α-cristobalite SiO2(101) with 4.9 single silanols per nm², etch step (*O)3Zr(OH) + HF(g) + H2O(g) → (*O)3ZrF + H2O(g) + H2O(g) (HF replacing OH, with H2O as the proton's relay; Zr in place of the reacting Si atom), 1.63 nm² cell / rev-vdW-DF2//r2SCAN+rVV10 (remark: not checked against measurements; a lower adsorbed state, with the proton already passed, may exist) / energy of co-adsorption of both molecules prior to reaction (exothermic negative): -1.25 eV